Calculations on an O atom (of a hydroxyl; neighbours Ga at 1.92 Å (which has 4 O), Zn at 2.16 Å (5 O); H at 0.975 Å; 0.97 Å from the defect) at interstitial H (charge +1; as a hydroxyl; nearest metals Ga at 2.3 Å, Zn at 2.4 Å, Zn at 2.6 Å, In at 2.8 Å and In at 2.8 Å) in amorphous-phase InGaZnO₄ with r2SCAN ΔSCF (remark: a learned potential made the glass; includes a lasting rearrangement of the glass; without the cell's charged background, about 0.2 eV higher per unit of positive charge) yield a core-level O 1s binding-energy shift (relative to its element's mean in the defect-free film) of 1.11 eV.

Calculations on an O atom (in C6H20Hf2N3O3; bonded to 2 Hf) of the adsorbed product of the step Hf-O-H* + Hf(NMe2)4 → Hf-O-Hf(NMe2)3* + HNMe2 (earlier: HfCl4 binds at O-H and loses Cl as HCl, then H2O replaces the grafted group's Cl with OH, releasing HCl (three times)) on α-cristobalite SiO₂(101) with 4.9 Q³ silanols/nm² (coverage 0.61 per nm²) with HSE06 ΔSCF on r2SCAN+rVV10 geometries (remark: not checked against measurements; the product may have lower forms) yield a core-level O 1s binding-energy shift (relative to O bonded to 2 H in gaseous H2O) of -4.39 eV.

With r2SCAN ΔSCF on r2SCAN+rVV10 geometries, we obtain for an O atom (bonded to C, and to Hf of the surface) of intact adsorbed CF3COOH on OH-terminated m-HfO₂(-111) (terminal OH: 2.3 nm⁻², bridging OH: 2.3 nm⁻²) (coverage 0.76 per nm²) (remark: not checked against measurements; at best metastable, as a reacted form is lower; a bond of the surface opens) a core-level O 1s binding-energy shift (relative to O bonded to C in gaseous CF3COOH) of -3.15 eV, an initial-state part of the O 1s shift (relative to O bonded to C in gaseous CF3COOH) of -1.22 eV and a final-state (screening) part of the O 1s shift (relative to O bonded to C in gaseous CF3COOH) of -1.93 eV.